Relaxed structures from a DFT study of Ru on Au's site at the 1/2⟨110⟩ 60° dislocation in Au (Fm-3m)

They can include metastable forms and reference structures, such as a clean host or a free molecule. Learned potentials proposed many of the starting structures, and made any amorphous part.

The defect in the dipole's cell (Au629Ru), relaxed in PBEsol with the first 423 atoms held:
630
Lattice="43.9403 0 -0.7218 1.2405 28.2963 0.7132 0 0 8.6613" pbc="T T T"
Au 20.598 1.246 -0.286
Au 22.343 3.484 -0.265
Au 42.462 10.467 -0.264
Au 44.093 12.923 -0.321
Au 29.203 5.614 -0.243
Au 34.266 5.583 -0.192
Au 24.117 5.735 -0.234
Au 30.933 7.942 -0.177
Au 25.957 8.037 -0.189
Au 40.888 8.031 -0.162
Au 37.557 10.347 -0.157
Au 39.202 12.779 -0.186
Au 41.219 1.049 -0.068
Au 39.33 5.637 -0.109
Au 35.922 7.942 -0.146
Au 32.637 10.303 -0.128
Au 27.719 10.375 -0.126
Au 42.842 3.41 -0.025
Au 24.541 12.894 -0.036
Au 21.354 15.452 0.074
Au 19.93 20.302 0.224
Au 3.418 10.666 0.269
Au 1.867 8.208 0.388
Au 1.799 15.387 0.369
Au 20.11 27.293 0.397
Au 0.494 5.775 0.713
Au 44.384 24.811 0.692
Au 2.457 1.239 0.805
Au 4.097 3.591 0.917
Au 7.662 1.351 1.085
Au 18.012 1.334 1.193
Au 12.848 1.4 1.218
Au 19.751 3.582 1.217
Au 31.735 5.588 1.218
Au 26.666 5.664 1.198
Au 21.545 5.822 1.233
Au 5.761 5.899 1.224
Au 43.357 8.107 1.224
Au 40.011 10.398 1.245
Au 41.647 12.837 1.196
Au 43.294 15.285 1.17
Au 9.334 3.659 1.262
Au 14.542 3.7 1.284
Au 36.798 5.597 1.295
Au 16.305 5.97 1.303
Au 33.429 7.931 1.283
Au 28.44 7.978 1.257
Au 38.409 7.977 1.301
Au 23.492 8.119 1.263
Au 18.646 8.322 1.307
Au 30.175 10.324 1.317
Au 35.1 10.313 1.308
Au 25.274 10.454 1.323
Au 43.805 1.14 1.448
Au 40.27 3.332 1.357
Au 41.872 5.698 1.374
Au 11.007 5.981 1.366
Au 9.122 8.33 1.445
Au 13.89 8.419 1.369
Au 20.42 10.669 1.357
Au 15.572 10.831 1.417
Au 22.11 13.006 1.426
Au 10.721 10.801 1.496
Au 12.356 13.234 1.533
Au 17.24 13.196 1.471
Au 18.917 15.545 1.533
Au 4.005 22.616 1.545
Au 2.067 27.171 1.468
Au 5.866 10.718 1.619
Au 7.485 13.149 1.627
Au 9.132 15.587 1.625
Au 14.023 15.634 1.564
Au 20.619 17.889 1.6
Au 10.79 18.008 1.618
Au 15.715 18.008 1.606
Au 7.477 20.34 1.625
Au 12.456 20.394 1.639
Au 9.081 22.722 1.625
Au 5.604 24.982 1.56
Au 7.237 27.334 1.633
Au 4.296 8.295 1.67
Au 4.246 15.476 1.737
Au 5.88 17.917 1.686
Au 2.531 20.204 1.712
Au 17.445 20.357 1.665
Au 14.144 22.739 1.703
Au 19.211 22.674 1.725
Au 10.732 25.063 1.705
Au 0.971 10.565 1.813
Au 2.598 13.026 1.765
Au 0.98 17.745 1.847
Au 20.953 24.951 1.775
Au 15.841 25.058 1.786
Au 12.407 27.382 1.825
Au 17.54 27.356 1.858
Au 43.414 27.073 2.108
Au 1.488 3.501 2.22
Au 3.093 5.848 2.314
Au 5.052 1.319 2.366
Au 20.598 1.246 2.601
Au 10.262 1.38 2.627
Au 22.343 3.484 2.622
Au 6.723 3.623 2.591
Au 29.203 5.614 2.644
Au 42.462 10.467 2.623
Au 44.093 12.923 2.566
Au 44.024 20.101 2.555
Au 15.429 1.388 2.66
Au 11.938 3.695 2.737
Au 17.148 3.66 2.698
Au 34.266 5.583 2.695
Au 24.117 5.735 2.653
Au 18.942 5.908 2.709
Au 30.933 7.942 2.711
Au 35.922 7.942 2.741
Au 25.957 8.037 2.698
Au 40.888 8.031 2.725
Au 21.054 8.219 2.725
Au 37.557 10.347 2.73
Au 39.202 12.779 2.701
Au 41.219 1.049 2.819
Au 39.33 5.637 2.779
Au 8.383 5.939 2.796
Au 13.651 5.997 2.784
Au 11.514 8.386 2.846
Au 16.263 8.397 2.781
Au 32.637 10.303 2.759
Au 27.719 10.375 2.761
Au 22.843 10.556 2.78
Au 17.998 10.77 2.828
Au 42.842 3.41 2.863
Au 13.146 10.839 2.897
Au 24.541 12.894 2.851
Au 19.678 13.114 2.891
Au 14.798 13.238 2.943
Au 1.439 22.538 2.922
Au 3.031 24.902 2.941
Au 6.713 8.3 2.967
Au 8.297 10.752 2.992
Au 9.92 13.196 3.019
Au 21.354 15.452 2.961
Au 11.576 15.624 3.033
Au 16.472 15.608 2.99
Au 18.173 17.963 3.049
Au 6.548 22.679 3.028
Au 4.653 27.264 2.984
Au 5.044 13.1 3.134
Au 6.69 15.538 3.118
Au 8.333 17.971 3.086
Au 13.252 18.023 3.052
Au 4.998 20.283 3.091
Au 19.93 20.302 3.111
Au 9.963 20.378 3.069
Au 14.952 20.387 3.098
Au 11.613 22.74 3.112
Au 8.168 25.039 3.072
Au 3.418 10.666 3.156
Au 3.428 17.845 3.199
Au 16.676 22.719 3.165
Au 18.393 25.019 3.232
Au 13.289 25.069 3.204
Au 9.827 27.364 3.191
Au 1.867 8.208 3.275
Au 1.799 15.387 3.256
Au 20.11 27.293 3.284
Au 14.975 27.384 3.3
Au 0.494 5.775 3.6
Au 44.384 24.811 3.579
Au 2.457 1.239 3.692
Au 4.097 3.591 3.804
Au 7.662 1.351 3.972
Au 18.012 1.334 4.08
Au 12.848 1.4 4.105
Au 19.751 3.582 4.104
Au 9.334 3.659 4.149
Au 31.735 5.588 4.105
Au 26.666 5.664 4.085
Au 21.545 5.822 4.12
Au 5.761 5.899 4.111
Au 28.44 7.978 4.144
Au 43.357 8.107 4.111
Au 40.011 10.398 4.132
Au 41.647 12.837 4.083
Au 43.294 15.285 4.057
Au 40.27 3.332 4.244
Au 14.542 3.7 4.171
Au 36.798 5.597 4.182
Au 16.305 5.97 4.191
Au 33.429 7.931 4.17
Au 38.409 7.977 4.188
Au 23.492 8.119 4.15
Au 18.646 8.322 4.194
Au 30.175 10.324 4.204
Au 35.1 10.313 4.195
Au 25.274 10.454 4.21
Au 20.42 10.669 4.245
Au 43.805 1.14 4.335
Au 41.872 5.698 4.261
Au 11.007 5.981 4.253
Au 9.122 8.33 4.332
Au 13.89 8.419 4.257
Au 15.572 10.831 4.304
Au 22.11 13.006 4.313
Au 10.721 10.801 4.383
Au 12.356 13.234 4.42
Au 17.24 13.196 4.358
Au 18.917 15.545 4.42
Au 4.005 22.616 4.433
Au 5.604 24.982 4.447
Au 2.067 27.171 4.355
Au 5.866 10.718 4.506
Au 7.485 13.149 4.514
Au 9.132 15.587 4.512
Au 14.023 15.634 4.451
Au 20.619 17.889 4.487
Au 10.79 18.008 4.505
Au 15.715 18.008 4.493
Au 7.477 20.34 4.512
Au 12.456 20.394 4.526
Au 9.081 22.722 4.512
Au 7.237 27.334 4.52
Au 4.296 8.295 4.557
Au 4.246 15.476 4.624
Au 5.88 17.917 4.573
Au 2.531 20.204 4.599
Au 17.445 20.357 4.552
Au 14.144 22.739 4.59
Au 19.211 22.674 4.612
Au 10.732 25.063 4.592
Au 0.971 10.565 4.7
Au 2.598 13.026 4.652
Au 0.98 17.745 4.734
Au 20.953 24.951 4.662
Au 15.841 25.058 4.673
Au 12.407 27.382 4.712
Au 17.54 27.356 4.746
Au 43.414 27.073 4.996
Au 1.488 3.501 5.107
Au 3.093 5.848 5.201
Au 5.052 1.319 5.253
Au 44.024 20.101 5.442
Au 20.598 1.246 5.488
Au 10.262 1.38 5.514
Au 15.429 1.388 5.547
Au 22.343 3.484 5.51
Au 6.723 3.623 5.478
Au 29.203 5.614 5.531
Au 24.117 5.735 5.54
Au 42.462 10.467 5.51
Au 44.093 12.923 5.453
Au 11.938 3.695 5.624
Au 17.148 3.66 5.586
Au 34.266 5.583 5.582
Au 18.942 5.908 5.596
Au 30.933 7.942 5.598
Au 35.922 7.942 5.628
Au 25.957 8.037 5.586
Au 40.888 8.031 5.612
Au 21.054 8.219 5.612
Au 32.637 10.303 5.647
Au 37.557 10.347 5.617
Au 27.719 10.375 5.648
Au 39.202 12.779 5.588
Au 41.219 1.049 5.706
Au 39.33 5.637 5.666
Au 8.383 5.94 5.683
Au 13.651 5.997 5.671
Au 11.514 8.386 5.733
Au 16.263 8.397 5.668
Au 22.843 10.556 5.667
Au 17.998 10.77 5.715
Au 24.541 12.894 5.738
Au 42.842 3.41 5.75
Au 13.145 10.839 5.784
Au 19.678 13.114 5.778
Au 14.798 13.238 5.83
Au 21.354 15.452 5.848
Au 1.439 22.538 5.809
Au 3.031 24.902 5.828
Au 6.713 8.3 5.855
Au 8.297 10.752 5.879
Au 9.92 13.196 5.906
Au 11.576 15.624 5.92
Au 16.472 15.608 5.877
Au 13.252 18.023 5.939
Au 18.173 17.963 5.936
Au 6.548 22.679 5.916
Au 4.653 27.264 5.871
Au 3.418 10.666 6.043
Au 5.044 13.1 6.021
Au 6.69 15.538 6.005
Au 8.333 17.971 5.973
Au 4.998 20.283 5.978
Au 19.93 20.302 5.998
Au 9.963 20.378 5.956
Au 14.952 20.387 5.985
Au 11.613 22.74 5.999
Au 8.168 25.039 5.959
Au 1.799 15.387 6.143
Au 3.428 17.845 6.086
Au 16.676 22.719 6.052
Au 18.393 25.019 6.119
Au 13.289 25.069 6.091
Au 9.827 27.364 6.078
Au 1.867 8.208 6.162
Au 20.11 27.293 6.171
Au 14.975 27.384 6.187
Au 0.494 5.775 6.487
Au 44.384 24.811 6.466
Au 2.457 1.239 6.579
Au 4.097 3.591 6.692
Au 7.662 1.351 6.859
Au 43.294 15.285 6.944
Au 18.012 1.334 6.968
Au 12.848 1.4 6.992
Au 19.751 3.582 6.991
Au 9.334 3.659 7.037
Au 31.735 5.588 6.992
Au 26.666 5.664 6.973
Au 21.545 5.822 7.007
Au 5.761 5.899 6.998
Au 28.44 7.978 7.031
Au 23.492 8.119 7.038
Au 43.357 8.107 6.999
Au 40.011 10.398 7.019
Au 41.647 12.837 6.971
Au 40.27 3.332 7.131
Au 14.542 3.7 7.058
Au 36.798 5.597 7.069
Au 41.872 5.698 7.149
Au 11.007 5.981 7.14
Au 16.305 5.97 7.078
Au 33.429 7.931 7.057
Au 38.409 7.977 7.075
Au 18.646 8.322 7.081
Au 13.89 8.419 7.144
Au 30.175 10.324 7.091
Au 35.1 10.313 7.083
Au 25.274 10.454 7.098
Au 20.42 10.669 7.131
Au 43.805 1.14 7.223
Au 9.122 8.33 7.219
Au 15.572 10.831 7.191
Au 22.11 13.006 7.2
Au 17.24 13.196 7.245
Au 2.067 27.171 7.242
Au 10.721 10.801 7.27
Au 12.356 13.234 7.307
Au 18.917 15.545 7.307
Au 14.023 15.634 7.338
Au 4.005 22.616 7.32
Au 5.604 24.982 7.334
Au 4.296 8.295 7.444
Au 5.866 10.718 7.393
Au 7.485 13.149 7.402
Au 9.132 15.587 7.399
Au 20.619 17.889 7.374
Au 10.79 18.008 7.392
Au 15.715 18.008 7.38
Au 7.477 20.34 7.399
Au 12.456 20.394 7.413
Au 17.445 20.357 7.439
Au 9.081 22.722 7.399
Au 7.237 27.334 7.407
Au 2.598 13.026 7.539
Au 4.246 15.476 7.511
Au 5.88 17.917 7.461
Au 2.531 20.204 7.486
Au 14.144 22.739 7.477
Au 19.211 22.674 7.499
Au 20.953 24.951 7.549
Au 10.732 25.063 7.479
Au 0.971 10.565 7.586
Au 0.98 17.745 7.621
Au 15.841 25.058 7.56
Au 12.407 27.382 7.599
Au 17.54 27.356 7.633
Au 43.414 27.073 7.883
Au 1.488 3.502 7.994
Au 5.052 1.319 8.14
Au 3.093 5.848 8.088
Au 44.024 20.101 8.33
Au 10.262 1.38 8.401
Au 15.429 1.388 8.434
Au 6.723 3.623 8.365
Au 11.938 3.695 8.511
Au 17.148 3.66 8.472
Au 18.942 5.908 8.483
Au 21.054 8.219 8.499
Au 8.383 5.939 8.569
Au 13.651 5.997 8.558
Au 11.514 8.386 8.62
Au 16.263 8.397 8.555
Au 22.843 10.556 8.554
Au 17.998 10.77 8.602
Au 6.713 8.3 8.741
Au 13.146 10.839 8.671
Au 19.678 13.114 8.665
Au 14.798 13.238 8.717
Au 1.439 22.538 8.695
Au 3.031 24.902 8.715
Au 8.297 10.752 8.766
Au 9.92 13.196 8.793
Au 11.576 15.624 8.807
Au 16.472 15.608 8.764
Au 13.252 18.023 8.826
Au 18.173 17.963 8.823
Au 9.963 20.378 8.843
Au 6.548 22.679 8.802
Au 8.168 25.039 8.846
Au 4.653 27.264 8.757
Au 5.044 13.1 8.908
Au 6.69 15.538 8.892
Au 8.333 17.971 8.86
Au 4.998 20.283 8.865
Au 14.952 20.387 8.872
Au 11.613 22.74 8.886
Au 16.676 22.719 8.939
Au 3.428 17.845 8.973
Au 18.393 25.019 9.006
Au 13.289 25.069 8.977
Au 9.827 27.364 8.965
Au 14.975 27.384 9.074
Au 30.897 0.946 -0.381
Au 25.764 1.042 -0.361
Au 36.044 0.952 -0.278
Au 27.481 3.314 -0.31
Au 32.586 3.257 -0.284
Au 37.707 3.279 -0.156
Au 40.847 15.216 -0.199
Au 42.471 17.648 -0.217
Au 29.423 12.729 -0.066
Au 34.315 12.702 -0.105
Au 35.971 15.122 -0.087
Au 37.594 17.568 -0.057
Au 31.096 15.1 -0.015
Au 26.219 15.233 0.035
Au 32.741 17.512 0.034
Au 39.175 20.027 -0.023
Au 27.903 17.575 0.098
Au 23.052 17.791 0.144
Au 29.631 19.939 0.142
Au 34.363 19.949 0.089
Ru 32.241 22.338 0.144
Au 37.455 22.376 0.124
Au 24.84 20.128 0.198
Au 26.967 22.428 0.212
Au 33.899 24.614 0.189
Au 28.718 24.675 0.224
Au 21.761 22.607 0.271
Au 39.135 24.689 0.312
Au 23.534 24.856 0.301
Au 30.442 26.94 0.259
Au 35.597 26.928 0.288
Au 25.276 27.091 0.323
Au 40.815 26.994 0.541
Au 42.773 22.468 0.581
Au 33.467 0.942 1.091
Au 28.334 0.974 1.064
Au 23.185 1.14 1.117
Au 30.034 3.274 1.135
Au 24.92 3.387 1.15
Au 35.144 3.258 1.212
Au 38.636 0.981 1.278
Au 36.76 12.732 1.305
Au 38.406 15.17 1.306
Au 40.023 17.603 1.319
Au 41.592 20.025 1.279
Au 31.87 12.698 1.363
Au 26.977 12.796 1.391
Au 33.534 15.101 1.395
Au 35.169 17.524 1.433
Au 28.655 15.142 1.454
Au 23.785 15.34 1.499
Au 30.325 17.51 1.514
Au 36.763 19.986 1.487
Au 25.475 17.676 1.567
Au 27.248 20.017 1.616
Au 32.01 19.959 1.552
Au 34.784 22.338 1.557
Au 29.66 22.361 1.594
Au 31.355 24.618 1.612
Au 36.521 24.652 1.648
Au 22.4 20.227 1.661
Au 40.099 22.419 1.677
Au 24.34 22.52 1.691
Au 26.13 24.753 1.707
Au 33.025 26.931 1.702
Au 27.863 27 1.731
Au 38.206 26.964 1.822
Au 22.69 27.198 1.807
Au 41.768 24.724 1.985
Au 30.897 0.947 2.505
Au 25.766 1.042 2.527
Au 36.048 0.956 2.609
Au 27.481 3.317 2.576
Au 32.587 3.257 2.602
Au 37.707 3.278 2.731
Au 40.847 15.216 2.688
Au 42.47 17.648 2.67
Au 29.422 12.727 2.822
Au 34.315 12.703 2.782
Au 35.971 15.125 2.799
Au 37.592 17.568 2.83
Au 31.096 15.097 2.873
Au 26.218 15.231 2.921
Au 32.741 17.505 2.919
Au 39.172 20.027 2.863
Au 27.898 17.571 2.984
Au 23.052 17.791 3.031
Au 29.633 19.937 3.029
Au 34.385 19.926 2.982
Au 32.227 22.345 3.009
Au 37.449 22.376 3.002
Au 24.841 20.127 3.087
Au 26.968 22.432 3.091
Au 33.946 24.646 3.085
Au 28.741 24.669 3.103
Au 30.451 26.935 3.141
Au 21.764 22.608 3.159
Au 39.139 24.69 3.199
Au 23.535 24.856 3.188
Au 35.616 26.946 3.175
Au 25.278 27.091 3.211
Au 40.818 26.995 3.428
Au 42.77 22.468 3.469
Au 28.334 0.974 3.949
Au 33.47 0.946 3.98
Au 23.184 1.14 4.004
Au 30.034 3.271 4.022
Au 24.921 3.387 4.036
Au 35.145 3.26 4.1
Au 38.638 0.982 4.167
Au 31.87 12.695 4.249
Au 36.759 12.733 4.192
Au 38.407 15.168 4.192
Au 40.023 17.604 4.206
Au 41.592 20.026 4.165
Au 26.979 12.797 4.279
Au 28.656 15.144 4.342
Au 33.533 15.096 4.284
Au 35.166 17.517 4.324
Au 23.786 15.342 4.386
Au 30.324 17.507 4.398
Au 32.002 19.929 4.448
Au 36.772 19.987 4.38
Au 25.477 17.678 4.455
Au 27.252 20.024 4.502
Au 22.398 20.227 4.547
Au 34.843 22.341 4.455
Au 29.578 22.361 4.5
Au 31.338 24.63 4.521
Au 36.539 24.66 4.539
Au 40.087 22.418 4.562
Au 24.348 22.522 4.577
Au 26.134 24.753 4.593
Au 33.025 26.937 4.588
Au 27.868 26.997 4.616
Au 38.212 26.967 4.711
Au 22.69 27.198 4.694
Au 41.768 24.722 4.873
Au 30.898 0.944 5.394
Au 25.764 1.043 5.413
Au 36.049 0.957 5.497
Au 27.482 3.316 5.465
Au 32.586 3.256 5.49
Au 37.708 3.279 5.619
Au 40.847 15.216 5.575
Au 42.47 17.649 5.557
Au 29.422 12.728 5.709
Au 34.316 12.7 5.671
Au 35.971 15.126 5.687
Au 37.593 17.567 5.717
Au 31.096 15.097 5.759
Au 26.218 15.23 5.809
Au 32.742 17.507 5.812
Au 39.174 20.026 5.752
Au 27.899 17.572 5.872
Au 23.052 17.791 5.918
Au 29.633 19.938 5.918
Au 34.383 19.929 5.857
Au 32.214 22.35 5.937
Au 37.446 22.376 5.908
Au 33.943 24.647 5.948
Au 24.842 20.127 5.971
Au 26.968 22.433 5.995
Au 21.764 22.608 6.044
Au 28.744 24.668 6.002
Au 30.451 26.934 6.037
Au 39.135 24.689 6.087
Au 23.535 24.856 6.076
Au 35.616 26.946 6.064
Au 25.277 27.091 6.097
Au 40.815 26.994 6.316
Au 42.771 22.468 6.354
Au 28.334 0.974 6.835
Au 33.468 0.941 6.868
Au 23.184 1.14 6.891
Au 30.034 3.273 6.908
Au 24.92 3.388 6.924
Au 35.144 3.258 6.987
Au 38.635 0.98 7.054
Au 31.87 12.697 7.136
Au 36.76 12.733 7.078
Au 38.406 15.17 7.08
Au 40.023 17.603 7.093
Au 41.593 20.025 7.053
Au 26.978 12.795 7.166
Au 28.656 15.142 7.229
Au 33.534 15.1 7.171
Au 35.169 17.523 7.215
Au 23.785 15.34 7.273
Au 30.325 17.511 7.284
Au 25.475 17.675 7.342
Au 32.006 19.962 7.348
Au 36.763 19.986 7.27
Au 27.247 20.017 7.389
Au 22.4 20.226 7.433
Au 34.776 22.344 7.354
Au 29.655 22.365 7.404
Au 40.098 22.418 7.448
Au 31.356 24.618 7.434
Au 36.517 24.652 7.428
Au 24.341 22.52 7.465
Au 26.13 24.752 7.479
Au 33.026 26.929 7.476
Au 27.864 27 7.5
Au 38.203 26.963 7.599
Au 22.689 27.198 7.581
Au 41.766 24.723 7.759
